compound & symmetry & theory & remark & magnetic moment [μB per atom] \\
\hline
Co9FeCr2N3 & P-3m1, no. 164 & MS-B86bl & - & 1.52 \\
5H-CrBaO3 & P-3m1, no. 164 & PBEsol & not the ground state & 0.40 \\